[MACE-MPA-0 (machine-learned potential)] ZrRu2Si3 (I4/mmm): isotropic shear modulus μ (Hill approximation) = 34.38 GPa, Young's modulus E in the Hill approximation = 95.42 GPa, second-order elastic constant C11 = 208.8 GPa, second-order elastic constant C12 = 81.68 GPa, second-order elastic constant C13 = 120.9 GPa, second-order elastic constant C33 = 221.8 GPa
[PBEsol] CsNO2 (P3121): isotropic shear modulus μ (Hill approximation) = 7.42 GPa, Young's modulus E in the Hill approximation = 19.49 GPa, second-order elastic constant C11 = 28.49 GPa, second-order elastic constant C12 = 11.16 GPa, second-order elastic constant C13 = 12.09 GPa
[PET-OMat-S (machine-learned potential)] WMoIrRh (Pmmm): isotropic shear modulus μ (Hill approximation) = 155.2 GPa, Young's modulus E in the Hill approximation = 396.6 GPa, polycrystalline Poisson's ratio ν (Hill average) = 0.278, longitudinal acoustic velocity (polycrystalline average) = 5.622 km s⁻¹, speed of sound (shear waves, polycrystal) = 3.118 km s⁻¹, elastic Debye temperature θD = 419.8 K
[PBEsol] Fr2PtH4 (I4/mmm): isotropic shear modulus μ (Hill approximation) = 4.75 GPa, Young's modulus E in the Hill approximation = 12.76 GPa, second-order elastic constant C11 = 15.52 GPa, second-order elastic constant C12 = 11.51 GPa, second-order elastic constant C13 = 11.25 GPa
[SevenNet-l3i5 (machine-learned potential)] PdNi6In3Sn2 (P-3m1): isotropic shear modulus μ (Hill approximation) = 14.82 GPa, Young's modulus E in the Hill approximation = 42.72 GPa, second-order elastic constant C11 = 155.1 GPa, second-order elastic constant C12 = 128.2 GPa, second-order elastic constant C13 = 93.74 GPa, second-order elastic constant C33 = 160.3 GPa
[vdW-DF3-opt1] Cs2KAsF6 (Fm-3m): isotropic shear modulus μ (Hill approximation) = 18.46 GPa, Young's modulus E in the Hill approximation = 47.94 GPa, second-order elastic constant C11 = 80.42 GPa, second-order elastic constant C12 = 19.18 GPa, second-order elastic constant C44 = 13.00 GPa
[EAM (force field)] Co2Cu4Al (R3m): isotropic shear modulus μ (Hill approximation) = 36.89 GPa, Young's modulus E in the Hill approximation = 99.08 GPa, second-order elastic constant C11 = 169.7 GPa, second-order elastic constant C12 = 78.76 GPa, second-order elastic constant C13 = 61.88 GPa, second-order elastic constant C33 = 203.8 GPa
[PET-OMat-S (machine-learned potential)] Zr2CoRuSi2 (C2/m): isotropic shear modulus μ (Hill approximation) = 94.56 GPa, Young's modulus E in the Hill approximation = 239.0 GPa, polycrystalline Poisson's ratio ν (Hill average) = 0.264, longitudinal acoustic velocity (polycrystalline average) = 6.453 km s⁻¹, speed of sound (shear waves, polycrystal) = 3.655 km s⁻¹, elastic Debye temperature θD = 484.4 K
[PET-OMat-S (machine-learned potential)] MgCeRu2P2 (P-3m1): isotropic shear modulus μ (Hill approximation) = 70.35 GPa, Young's modulus E in the Hill approximation = 178.7 GPa, second-order elastic constant C11 = 246.0 GPa, second-order elastic constant C12 = 87.82 GPa, second-order elastic constant C13 = 74.70 GPa, second-order elastic constant C33 = 205.8 GPa
[PBEsol] BaC2 (C2/c): isotropic shear modulus μ (Hill approximation) = 8.46 GPa, Young's modulus E in the Hill approximation = 23.85 GPa, polycrystalline Poisson's ratio ν (Hill average) = 0.410, longitudinal acoustic velocity (polycrystalline average) = 3.738 km s⁻¹, speed of sound (shear waves, polycrystal) = 1.461 km s⁻¹
[PET-MAD-S 1.6 (machine-learned potential)] CsBaHgBi (F-43m): isotropic shear modulus μ (Hill approximation) = 10.14 GPa, Young's modulus E in the Hill approximation = 26.36 GPa, second-order elastic constant C11 = 32.37 GPa, second-order elastic constant C12 = 16.82 GPa, second-order elastic constant C44 = 12.11 GPa, polycrystalline Poisson's ratio ν (Hill average) = 0.300
[MACE-MPA-0 (machine-learned potential)] BaHfSb2O8 (C2/m): isotropic shear modulus μ (Hill approximation) = 24.12 GPa, Young's modulus E in the Hill approximation = 60.47 GPa, polycrystalline Poisson's ratio ν (Hill average) = 0.254, longitudinal acoustic velocity (polycrystalline average) = 3.740 km s⁻¹, speed of sound (shear waves, polycrystal) = 2.149 km s⁻¹, elastic Debye temperature θD = 270.1 K